Computed values

According to HSE06 with spin–orbit coupling, the ZnSe/Mg₀.₉₃₇₅Hg₀.₀₆₂₅S heterojunction on a (001) GaAs substrate has a ΔEc (second layer relative to the first layer) of 0.149 eV, a ΔEv (first layer relative to the second layer) of 1.341 eV, a calculated band gap Eg of the first layer of 2.318 eV and a calculated band gap Eg of the second layer of 3.809 eV.
At the r2SCAN+rVV10 level, Ga₂AsP (100) (P4̄m2) [zincblende (110)] deposited on ThCl₄ (100) (I4₁/amd) shows a work of separation (WoS) of 0.35 J/m², a minimum interfacial distance of 2.37 Å and an interface dipole (ID) of -0.70 eV.
According to r2SCAN+rVV10 with HSE06 band edges, C2/m CuAl(001) on I-43m Li3NbO4(100) (remark: this method failed a lab check: a barrier's change between two metals on one substrate) has a Schottky barrier Φn of 0.74 eV and a Schottky barrier Φp of 4.74 eV.
According to r2SCAN+rVV10 with HSE06 band edges, ThRh₃ (100) (Pm3̄m) on top of InGaSb₂ (001) (P4̄m2) [zincblende (100)] (remark: this method failed a lab check: a barrier's change between two metals on one substrate) has a Schottky barrier Φn of 0.07 eV and a Schottky barrier Φp of 0.05 eV.